| Compound | Space group | Case | Theory | Remark | low-frequency dielectric constant |
|---|---|---|---|---|---|
| monoclinic strontium yttrium silver selenide Sr2YAgSe4 | #10 | external pressure of 2 GPa | r2SCAN | - | 15.5 |
| monoclinic In2GeI4 | #12 | - | PBEsol | doubtful | 40.5 |
| tetragonal magnesium zinc sulfide MgZnS2 | #122 | external pressure of 2 GPa | r2SCAN | - | 7.1 |
| monoclinic AgGaSe2O8 | #12 | - | PBEsol | doubtful | 10.2 |
| tetragonal AlB4N5 | #119 | - | PBEsol | - | 8.6 |
| monoclinic cesium potassium selenide CsKSe | #12 | using the CsTlSe cell parameters | r2SCAN | - | 5.5 |
| Cs2CaCl4 | I4/mmm | - | r2SCAN | - | 7.6 |
| monoclinic Cs4Pt2S2TeSe | #8 | external pressure of 6 GPa | r2SCAN | - | 8.4 |
| monoclinic K2ScSbTe3S | #6 | [001] axis strained by +2.4%, remaining dimensions unchanged | PBEsol | - | 22.3 |
| monoclinic K2NaH2F | #8 | (001) biaxial strain, ε = -1.2% | PBEsol | - | 16.7 |
| monoclinic Sc4Se4TeS | #12 | - | PBEsol | doubtful | 25.8 |
| tetragonal Li2PbGeS4 | #121 | uniaxially strained by -2.4% along [001] | PBEsol | - | 40.4 |